DFT results

* ScNiGa2 in Cmcm, orthorhombic: r²SCAN formation energy -0.69 eV/atom
* boron monosulfide (BS) in C2/m, monoclinic: rev-vdW-DF2 formation energy -0.46 eV/atom
* LiMnCoSb in F-43m, cubic: r²SCAN formation energy -0.20 eV/atom
* copper monoxide (CuO) in C2/c, monoclinic: r2SCAN+U formation energy -0.81 eV/atom; vs experiment: CuO (tenorite, C2/c): formation enthalpy -157.3 kJ/mol, or -0.8152 eV/atom (298 K)